Computed values

Within r²SCAN+rVV10, the reaction OH* + OctSH → C8H17S* + H2O (OctSH = 1-octanethiol) on methylated a-SiO2 (SiOCH model) with 2.8 Si-CH3 and 1.4 OH per nm² (surface cell area 2.90 nm²) (remark: this method missed its lab check on barriers; one patch of a glass that a learned potential made; the slab may have a lower form) is found to have an activation barrier (from the adsorbed state) of 1.57 eV and a transition-state energy (relative to the separated reactants) of 0.68 eV.